Simulation summary

## B2CeNiO6 (space group No. 148)
r2SCAN+U results
incompressibility: 151 GPa